DFT results

We ran GGA-PBEsol on ordered In0.8Ga0.2As0.2Sb0.8 in Imm2 (at 1.5 gigapascals) and found that its lowest zone-centre optic mode frequency (negative when imaginary) is 28.91 cm⁻¹.
When Nb3Ta2HfC6 in P4/mmm is calculated with PET-MAD-S 1.6 (machine-learned potential), the lowest zone-centre optic mode frequency (negative when imaginary) is 65.60 cm⁻¹.
We ran PET-OMat-S (machine-learned potential) on ordered ScTe0.5Se1.5 in P1 (-4.5% isotropic strain within the (010) plane) and found that its lowest zone-centre optic mode frequency (negative when imaginary) is 42.03 cm⁻¹.
We ran GGA-PBEsol on RbAlC2O6 in R-3 and found that its lowest zone-centre optic mode frequency (negative when imaginary) is 87.05 cm⁻¹, its ⟨ε∞⟩ is 2.608, its long-wavelength refractive index n∞ averaged over polarisation directions is 1.615 and its extraordinary minus ordinary refractive index is -0.171.
We ran rVV10 on Zn2Pb3Se5 in R3m and found that its lowest zone-centre optic mode frequency (negative when imaginary) is 18.68 cm⁻¹.
We ran optB88-vdW on RhZrHf2 in P4/mmm and found that its lowest zone-centre optic mode frequency (negative when imaginary) is 81.55 cm⁻¹.
We ran MACE-MPA-0 (machine-learned potential) on OsBaAsO6 in P312 (remark: not the ground state) and found that its lowest zone-centre optic mode frequency (negative when imaginary) is 77.30 cm⁻¹.
When ZrBi2CaO6 in R3 is calculated with MACE-MPA-0 (machine-learned potential), the lowest zone-centre optic mode frequency (negative when imaginary) is 72.94 cm⁻¹.
We ran r²SCAN on Ru2LaGeP in I4mm (+2% isotropic strain within the (001) plane) and found that its lowest zone-centre optic mode frequency (negative when imaginary) is 105.6 cm⁻¹.
When Os2Ca2Ge2C in C2/m (strained +3.6% in shear between [010] and [001]) is calculated with HSE, the lowest zone-centre optic mode frequency (negative when imaginary) is 107.5 cm⁻¹.
We ran r²SCAN+rVV10 on PdSiS3 in C2/m (-2.25% [010] uniaxial strain, lateral dimensions fixed) and found that its lowest zone-centre optic mode frequency (negative when imaginary) is 54.21 cm⁻¹.
When LaSrSi4 in I-4m2 is calculated with GGA-PBEsol, the lowest zone-centre optic mode frequency (negative when imaginary) is 119.9 cm⁻¹, the ρph(300 K) in the ab plane is 25.18 μΩ cm, the phonon resistivity ρph parallel to c at T = 300 K is 52.51 μΩ cm, the λep is 0.483 and the mean free path le of conduction electrons at 300 K is 6.651 nm.
We ran r²SCAN on tetragonal copper nitroprusside (CuFeC5N6O) (-1.2% isotropic strain within the (001) plane) and found that its lowest zone-centre optic mode frequency (negative when imaginary) is -27.69 cm⁻¹.
We ran r²SCAN on AlIn2N3 in P-3m1 (at 3 gigapascals) and found that its lowest zone-centre optic mode frequency (negative when imaginary) is 119.1 cm⁻¹, its lattice thermal conductivity (κxx + κyy + κzz)/3 at 300 K is 9.894 W/m·K, its phonon thermal conductivity perpendicular to the c-axis at 300 K is 9.434 W/m·K, its phonon thermal conductivity along the c-axis at 300 K is 10.81 W/m·K and its average lattice thermal conductivity of the isotopically pure crystal at 300 K is 9.903 W/m·K.
When KBeAs in P-6m2 (on the lattice of KBeP) is calculated with GGA-PBEsol, the lowest zone-centre optic mode frequency (negative when imaginary) is 116.7 cm⁻¹.
We ran r²SCAN on Y2B in R-3m and found that its lowest zone-centre optic mode frequency (negative when imaginary) is 117.2 cm⁻¹.
When SnSi6C in Pm (-2.25% isotropic strain within the (100) plane) is calculated with GFN1-xTB (tight binding), the lowest zone-centre optic mode frequency (negative when imaginary) is -40.81 cm⁻¹.
When Cs2TeCl4I2 in I4/m is calculated with r²SCAN, the lowest zone-centre optic mode frequency (negative when imaginary) is 13.96 cm⁻¹, the ⟨ε∞⟩ is 3.793, the long-wavelength refractive index n∞ averaged over polarisation directions is 1.948 and the extraordinary minus ordinary refractive index is 0.295.
When Ni4Pt in I4/m (-4.5% [110] uniaxial strain) is calculated with GGA-PBEsol, the lowest zone-centre optic mode frequency (negative when imaginary) is 159.3 cm⁻¹.
When Ag2CdI4 in P-42m is calculated with GFN1-xTB (tight binding), the lowest zone-centre optic mode frequency (negative when imaginary) is 38.62 cm⁻¹.
We ran GGA-PBEsol on ordered BeMgSe0.5Te1.5 in P-4m2 and found that its lowest zone-centre optic mode frequency (negative when imaginary) is 31.83 cm⁻¹, its ⟨ε∞⟩ is 6.465 and its long-wavelength refractive index n∞ averaged over polarisation directions is 2.543.
We ran r²SCAN on ordered Sn0.25Ge0.75 in R-3m (+3% [11-20] uniaxial strain, lateral dimensions fixed) and found that its lowest zone-centre optic mode frequency (negative when imaginary) is 40.58 cm⁻¹.
We ran HSE on ordered Cd0.2Zn0.8Se0.2Te0.8 in R3m (+2.4% isotropic strain within the (10-10) plane) and found that its lowest zone-centre optic mode frequency (negative when imaginary) is 28.18 cm⁻¹.
We ran HSE on ordered Mg0.4Zn0.6O in Cm and found that its lowest zone-centre optic mode frequency (negative when imaginary) is 114.1 cm⁻¹.